First-principles data

Compound	Space group	Case	Theory	QTAIM charge of the Cd atom with the defect in the 0 charge state [e]
MgZn7Se8	F-43m	substitutional cadmium on the magnesium site, atomically ordered alloy	r2SCAN meta-GGA	0.80